Calculated properties

r2SCAN on HSE06 geometries predicts that Hf-site W neighboring Hf-site Sn in m-hafnia (charge -1, spin 1/2, about C1 symmetry, nucleus: O with 3 Hf at 2.12 to 2.19 Å and 1 Sn at 2.33 Å, 5.57 Å from the atom with the most spin) (remark: this charge is never the stable one; may be spin-contaminated) has a C_Q(¹⁷O) of -0.76 MHz and a Voronoi spin population of the atom of -0.080 electrons. rev-vdW-DF2 gives TaCl5/Si-terminated TaSi2(10-12) with an I precoverage of 6.5 nm⁻² (slab cell with a surface area of 1.53 nm²) (remark: this method missed its lab check on clean surfaces; the surface itself rearranges; an adsorbed state may be short-lived; the search may have missed a lower arrangement of the layer) an E_ads (negative if bound) of -0.52 eV. HSE06 on r2SCAN geometries gives the O atom (of those within 4 Å) whose 1s level changes most at an O vacancy (charge +2) in amorphous In-Ga-Zn oxide (In:Ga:Zn = 2:1:3) (remark: such values missed their lab check; a learned potential made the glass; some sites include a lasting rearrangement of the glass) a mean absolute ¹⁷O NQCC (C_Q) for the 7 sites with a first coordination shell of 1 In and 3 Zn of 2.39 MHz. RPBE//rev-vdW-DF2 gives the reaction AlH(acac)* → AlH* + acac* on Pt(111) (acac: acetylacetonate) (remark: this method puts whole depositions too far uphill; a pose with a barely broken bond is lower) an energy of reaction with all species adsorbed separately of 1.19 eV.